First-principles data

Crystal  Symmetry  expt.  Theory  Result
cubic Mg₂NiGa  Fm3̄m, #225  -  r2SCAN  density 4.69 g/cm³; cohesive energy 2.82 eV/atom; states at Fermi level 0.39 per eV per atom
MnGa2S4  I-4  MnGa2S4 (α, C2/c): density 3.6 g/cm³ (X-ray density)  PBE  density 3.43 g/cm³; energy above competing phases -10 meV/atom; cohesive energy 3.72 eV/atom
orthorhombic CuSi₂O₅  Imma, #74  -  r2SCAN  density 2.13 g/cm³; energy above competing phases 54 meV/atom; cohesive energy 5.83 eV/atom
KLaZr2S6  C2/m  -  r2SCAN  density 3.02 g/cm³; cohesive energy 5.34 eV/atom
RaBaFe4O8  P312  -  r2SCAN+U  density 5.11 g/cm³; energy above competing phases 5 meV/atom
rhombohedral Cs₂Mn₃Ag₁₄  R3̄m, #166  -  r2SCAN  density 8.09 g/cm³; energy above competing phases 136 meV/atom; cohesive energy 2.56 eV/atom; states at Fermi level 0.35 per eV per atom
LuReMn  Imma  -  r2SCAN  density 13.28 g/cm³; energy above competing phases 45 meV/atom; cohesive energy 5.24 eV/atom; states at Fermi level 0.68 per eV per atom
rhombohedral Mn₅Nb₂O₁₂  R3̄, #148  -  r2SCAN  density 5.25 g/cm³; cohesive energy 5.68 eV/atom
hexagonal SbSiI₇  P6₃, #173  -  r2SCAN+rVV10  density 4.46 g/cm³; energy above competing phases 22 meV/atom; cohesive energy 2.34 eV/atom
AgBiS2  Fd-3m  AgBiS2 (matildite, P-3m1): density 6.99 g/cm³ (calculated from X-ray cell)  r2SCAN  density 7.07 g/cm³; energy above competing phases 12 meV/atom; cohesive energy 3.07 eV/atom
tetragonal LiMnCrF₆  P4₂nm, #102  LiMnCrF6 (trigonal, P321): density 3.64 g/cm³ (pycnometry)  r2SCAN+U  density 3.67 g/cm³; energy above competing phases 8 meV/atom
NiIr3Si2  P-3m1  -  r2SCAN  density 14.92 g/cm³; energy above competing phases 139 meV/atom; cohesive energy 6.32 eV/atom; states at Fermi level 0.43 per eV per atom